Calculated properties

Within r2SCAN+rVV10//rev-vdW-DF2, the decomposition of *HCOOH to *HCO and *OH on PF3-modified Rh(111) (PF3 coverage 3.0 nm⁻²) (slab area 1.01 × 10⁻¹⁴ cm² per cell) (remark: the same calculation in rev-vdW-DF2 missed its lab check on clean surfaces' barriers; the barrier may be too high, as the path starts above the reactants' lowest state; the slab's lower magnetic state isn't used; the clean surface's value is doubtful) is found to have a TS energy shift, covered minus clean surface, gas-referenced of -0.02 eV.

Within RPBE//rev-vdW-DF2, the reaction Ru(dmpd)2* → Ru(CH3C(CH2)CHC(CH2)CH2)(dmpd)* + H* on Ru(10-15) precovered with 5.9 CO per nm² (1.69 nm² cell, dmpd: 2,4-dimethylpentadienyl) (remark: it binds differently on the clean surface) is found to have a TS energy shift, covered minus clean surface, gas-referenced of 2.50 eV.

Within RPBE//rev-vdW-DF2, the reaction SiH4* + Cl* → SiH3* + HCl* on Si-terminated PtSi(011) (axes b < a < c) precovered with 6.3 Cl per nm² (slab area 1.58 × 10⁻¹⁴ cm² per cell) (remark: only an estimate, as no saddle converged) is found to have a TS energy shift, covered minus clean surface, gas-referenced of 1.63 eV.

Within optB88-vdW//rev-vdW-DF2, the reaction Ni(EtCp)2* → Ni(cyclo[C(CHCH3)CHCHCHCH])(EtCp)* + H* on Ni/Si-terminated NiSi(111) precovered with 7.8 Ni per nm² (slab area 1.54 × 10⁻¹⁴ cm² per cell) (remark: the same calculation in rev-vdW-DF2 missed its lab check on clean surfaces' barriers; the clean surface was searched harder than the layer; it binds differently on the clean surface) is found to have a TS energy shift, covered minus clean surface, gas-referenced of -0.67 eV.

Within r2SCAN+rVV10//rev-vdW-DF2, the reaction Cu(hfac)(vtms)* → Cu(vtms)* + hfac* on Al-terminated θ-CuAl2(001) precovered with 13.7 H per nm² (1.83 nm² cell, hfac: hexafluoroacetylacetonate, vtms: vinyltrimethylsilane, SiC5H12) (remark: the same calculation in rev-vdW-DF2 missed its lab check on clean surfaces' barriers; the surface itself rearranges; the layer rearranges into a higher form than its reference, and a lower one may exist; may include a further rebuilding of the surface; it binds differently on the clean surface) is found to have a TS energy shift, covered minus clean surface, gas-referenced of 0.70 eV.

Within optB88-vdW//rev-vdW-DF2, the reaction Ru(acac)2(CO)2* → Ru(CH3C(O)CC(CH3)O)(acac)(CO)2* + H* on Al-terminated RuAl(100) precovered with 1.9 acac per nm² (1.61 nm² cell, acac: acetylacetonate) (remark: the same calculation in rev-vdW-DF2 missed its lab check on clean surfaces' barriers) is found to have a TS energy shift, covered minus clean surface, gas-referenced of -0.28 eV.

Within rev-vdW-DF2, the reaction N2H4* → 2 NH2* on Mo(110) precovered with 2.3 (EtCp) per nm² (1.75 nm² cell) (remark: this method missed its lab check on clean surfaces' barriers; the clean surface's cell may differ in width) is found to have a TS energy shift, covered minus clean surface, gas-referenced of 0.76 eV.

Within r2SCAN+rVV10//rev-vdW-DF2, the surface reaction NbCl5* → NbCl4* + Cl* over Si-terminated NbSi2(10-12) with a preadsorbed Cl density of 7.8 per nm² (slab area 1.53 × 10⁻¹⁴ cm² per cell) (remark: the same calculation in rev-vdW-DF2 missed its lab check on clean surfaces' barriers; the layer has a lower arrangement that the search missed; the saddle has no imaginary mode on a rigid slab; the surface itself rearranges; the layer rearranges into a higher form than its reference, and a lower one may exist; it binds differently on the clean surface) is found to have a TS energy shift, covered minus clean surface, gas-referenced of 4.60 eV.

Within r2SCAN+rVV10//rev-vdW-DF2, the reaction Si3H8* → SiH3SiH2SiH2* + H* on Si-terminated C54-TiSi2(111) precovered with 5.9 I per nm² (1.36 nm² cell) (remark: the same calculation in rev-vdW-DF2 missed its lab check on clean surfaces' barriers; the layer has a lower arrangement that the search missed; the layer rearranges into a higher form than its reference, and a lower one may exist; it binds differently on the clean surface) is found to have a TS energy shift, covered minus clean surface, gas-referenced of 0.86 eV.

the reaction AlH(CH3)2* → AlH(CH3)* + CH3* on Al/Sc-terminated Al3Sc(111) precovered with 2.5 acac per nm² (2.03 nm² cell, acac: acetylacetonate) was studied in RPBE//rev-vdW-DF2 (remark: the clean surface's cell may differ in width), where its TS energy shift, covered minus clean surface, gas-referenced equals 0.19 eV.

Within rev-vdW-DF2, the reaction Ni(CH2CHCH2)2* → Ni(CH2CHCH2)* + CH2CHCH2* on Ni-terminated δ-Ni2Si(100) (axes b < a < c) precovered with 13.4 Si per nm² (slab area 1.05 × 10⁻¹⁴ cm² per cell) (remark: this method missed its lab check on clean surfaces' barriers; the surface itself rearranges; the clean surface was searched harder than the layer; it binds differently on the clean surface) is found to have a TS energy shift, covered minus clean surface, gas-referenced of 0.07 eV.

Within RPBE//rev-vdW-DF2, the decomposition of SiH2Cl2* to SiH2Cl* + Cl* over silicon-terminated TaSi2(10-12) with preadsorbed bromine (7.9 atoms/nm²) (slab area 1.53 × 10⁻¹⁴ cm² per cell) (remark: the layer has a lower arrangement that the search missed; the surface itself rearranges; the layer rearranges into a higher form than its reference, and a lower one may exist; may include a further rebuilding of the surface; only an estimate, as no saddle converged; it binds differently on the clean surface) is found to have a TS energy shift, covered minus clean surface, gas-referenced of 3.36 eV.